{"compound": "titanium tantalum niobium carbide TiTaNbC3", "space_group": "I4mm", "system": "(001) biaxial strain, ε = -0.8%", "method": "CHGNet 0.3.0 (machine-learned potential)", "E_strained − E_unstrained [meV/atom]": 1.774, "mean in-plane stress σ_∥ (positive = tensile) [GPa]": -3.123}
{"compound": "alpha-quartz SiO2", "space_group": "P3221", "system": "+2.25% [0001] uniaxial strain", "method": "GGA-PBEsol", "E_strained − E_unstrained [meV/atom]": 1.450, "uniaxial stress (+ tensile, − compressive) [GPa]": 1.919}